First-principles data

[ωB97M-V//ωB97X-D3(BJ)] gas-phase ion-pair formation e⁻ + Zn(NMe2) → Zn⁺ + NMe2⁻ + e⁻ (remark: not checked against measurements): thermochemical threshold at 0 K = 9.29 eV
[PBE0-D3(BJ)//ωB97X-D3(BJ)] gas-phase ion-pair formation e⁻ + Ni(MeCp)2 → Ni(MeCp)⁺ + MeCp⁻ + e⁻ (remark: not checked against measurements; a ground state's spin is unsure): thermochemical threshold at 0 K = 8.49 eV
[ωB97M-V//ωB97X-D3(BJ)] gas-phase dissociative ionization e⁻ + SnMe(NMe2) → SnMe⁺ + NMe2 + 2 e⁻ (remark: not checked against measurements): thermochemical threshold at 0 K = 9.39 eV
[ωB97M-V//ωB97X-D3(BJ)] the gas-phase ion-pair formation e⁻ + MoCl5(OMe2) → MoCl4(OMe2)⁺ + Cl⁻ + e⁻ (remark: not checked against measurements): thermochemical threshold at 0 K = 6.38 eV